Simulation summary

Within GGA-PBEsol, neutral interstitial B in HfCoAl$_{2}$ in P4/mmm (supercell of 32 atoms) (remark: doubtful) is found to have a spin polarisation near the Fermi level of 0.48 % and a net spin moment of the cell of 1.627 μB.
Within GGA-PBEsol, CsKI$_{2}$O$_{6}$ in Pm is found to have a static dielectric constant of 10.
Within MACE-MPA-0 (machine-learned potential), IrCo4Ni3 in P3m1 (remark: without LO-TO splitting) is found to have a highest zone-center phonon of 251 cm⁻¹.
Ba$_{2}$PdAu$_{3}$Zn$_{4}$ in P$\bar{4}$m2 was studied in BEEF-vdW, where its density of states within about 0.4 eV of the Fermi level equals 0.460 states/eV per atom.
A neutral O vacancy (site 2 of 4) in Mg2ZnO3 in Cmmm (48-atom cell) was studied in evGW0@PBEsol, where its computed widest gap near the Fermi level equals 3.699 eV and its computed gap between filled and empty levels equals 3.699 eV.
Within AM05, HfMn$_{6}$Sn$_{6}$(10$\bar{1}$1) surface in P6/mmm (slab thickness = 8.2 Å) is found to have a magnetic moment of 1.1 μB per atom.
Neutral interstitial O in Mg$_{8}$In in I4/mmm (supercell of 27 atoms) was studied in r²SCAN, where its density of states within about 0.4 eV of the Fermi level equals 0.379 states/eV per atom.
Within r²SCAN, a neutral Sc vacancy in C15 ScAl2 in Fd-3m (24-atom cell) is found to have a mean outward shift of the defect site's first shell of neighbours of 0.015 Å and a largest shift of a host atom of 0.118 Å.